Calculated properties

Q: What does r2SCAN+rVV10 give for a surface O atom (bonded to 3 Ga; 2.6 Å below the adsorbate-free surface's top heavy atom) beside intact adsorbed AlMe2Cl on amorphous InGaZnO4 surface at a coverage of 6.9 OH per nm² (coverage 0.86 per nm²) (remark: one small patch, and a learned potential made the glass; the surface is metastable, as it has a lower form; a bond of the surface opens)?
A: The shortest bond length O-Ga is 1.85 Å and the longest bond length O-Ga is 2.05 Å.